Q: What does B3PW91 give for PtS₄Se₂Te₂Zr₃ (P1, triclinic)?
A: The calculated electronic band gap is 1.18 eV.